First-principles data

Compound  Case  Theory  Remark  ¹⁷O A_iso [MHz]  Electron–nuclear dipolar coupling constant T for ¹⁷O (A∥ = A_iso + 2T) [MHz]
α-quartz SiO2  Ge incorporated on the Si sublattice, charge -1, spin 1/2, about C1 symmetry, nucleus: O with 2 Si at 1.60 to 1.63 Å, 3.29 Å from the atom with the most spin  r2SCAN on HSE06 geometries  a lower, rearranged state exists; in a test radical the isotropic part was over 25% off the all-electron value  -15.8  -1.29